First-principles data

NaB15 (space group Imma)
functional: r²SCAN+rVV10
cohesive energy: 6.05 eV atom⁻¹

full-Heusler Ru2TiSi
functional: r²SCAN+rVV10
cohesive energy: 6.76 eV atom⁻¹

Cs2CdSn3Se8 (space group P212121)
functional: r²SCAN
cohesive energy: 3.11 eV atom⁻¹

Ba2B6O9(OH)4 (space group P21)
functional: r²SCAN
cohesive energy: 5.94 eV atom⁻¹

BaZnP2O7 (space group P-1)
functional: r²SCAN
cohesive energy: 5.37 eV atom⁻¹

orthorhombic perovskite strontium hafnium oxide (space group Pnma)
functional: r²SCAN
cohesive energy: 7.00 eV atom⁻¹

α-tin(II) oxide
functional: r²SCAN
cohesive energy: 4.41 eV atom⁻¹
lab value: cohesive energy 837.1 kJ/mol (standard enthalpy of atomisation at 298 K)

Zn3P2S8 (space group P-4n2)
functional: r²SCAN+rVV10
cohesive energy: 3.41 eV atom⁻¹

alpha-CoI2 (space group P-3m1)
functional: r²SCAN
cohesive energy: 2.67 eV atom⁻¹
lab value: cohesive energy 2.52 eV per atom (heats of formation)

beta-yttrium(III) fluoride
functional: r²SCAN
cohesive energy: 6.15 eV atom⁻¹
lab value: cohesive energy 6.14 eV per atom (heats of formation)

inverse spinel magnesium ferrite (space group Imma)
functional: r²SCAN
cohesive energy: 5.28 eV atom⁻¹

hexagonal close-packed osmium
functional: r²SCAN
cohesive energy: 8.12 eV atom⁻¹
lab value: cohesive energy 8.11 eV per atom (hcp, 298.15 K)

ilmenite-type magnesium titanium trioxide, with r2SCAN cell and atomic positions
functional: diffusion Monte Carlo
cohesive energy: 6.04 eV atom⁻¹

iridium
functional: r²SCAN
cohesive energy: 7.12 eV atom⁻¹
lab value: cohesive energy 165 kcal/mol (heat of atomization)

cubic niobium(III) nitride
functional: r²SCAN
cohesive energy: 6.70 eV atom⁻¹
lab value: cohesive energy 7.405 eV per atom (NaCl type)

Cs2SnI6 (space group Fm-3m)
functional: r²SCAN
cohesive energy: 2.42 eV atom⁻¹

olivine-type Mg2GeSe4
functional: r²SCAN
cohesive energy: 3.48 eV atom⁻¹

vanadium oxymonochloride (space group Pmmn)
functional: r²SCAN
cohesive energy: 5.14 eV atom⁻¹

B11 TiAg (space group P4/nmm)
functional: r²SCAN
cohesive energy: 3.82 eV atom⁻¹

aluminum oxide chloride (space group Pmmn)
functional: r²SCAN+rVV10
cohesive energy: 5.33 eV atom⁻¹

cerium(III) nitride (space group Fm-3m)
functional: r²SCAN
cohesive energy: 6.09 eV atom⁻¹
lab value: cohesive energy 293 kcal/mol, or 6.35 eV per atom (six-coordinate structure)

diplatinum silicide (space group I4/mmm)
functional: r²SCAN
cohesive energy: 6.11 eV atom⁻¹

Heusler Pd2HfGa
functional: r²SCAN
cohesive energy: 5.12 eV atom⁻¹

hexagonal graphite (carbon)
functional: r²SCAN
cohesive energy: 7.61 eV atom⁻¹
lab value: cohesive energy 171 kcal/mol (graphite)

CsYZnSe3 (space group Cmcm)
functional: r²SCAN
cohesive energy: 3.98 eV atom⁻¹

tetragonal tungsten silicide (space group I4/mmm), with r2SCAN cell and atomic positions
functional: RPA
cohesive energy: 6.07 eV atom⁻¹

C1b MnPtSn
functional: r²SCAN
cohesive energy: 4.61 eV atom⁻¹

villiaumite (sodium fluoride), with r2SCAN cell and atomic positions
functional: diffusion Monte Carlo
cohesive energy: 3.96 eV atom⁻¹
lab value: cohesive energy 182 kcal/mol

Ti2AlN MAX phase
functional: r²SCAN
cohesive energy: 5.72 eV atom⁻¹

L12 CrPt3 (space group Pm-3m), on the r2SCAN structure
functional: RPA
cohesive energy: 5.42 eV atom⁻¹

bismuth oxyselenide (space group I4/mmm)
functional: r²SCAN
cohesive energy: 3.60 eV atom⁻¹

Sr2(VO)3(SeO3)5 (space group Pnma)
functional: r²SCAN
cohesive energy: 4.75 eV atom⁻¹